wurtzite GaN in P63mc, Be on Ga's site next to O on N's site, charge 0, C3v symmetry by HSE06 at r2SCAN's lattice -> ⟨d(Be–N)⟩ over 3 N neighbors of the defect Be 1.734 Å, ⟨d(O–Ga)⟩ over 3 Ga neighbors of the defect O 1.948 Å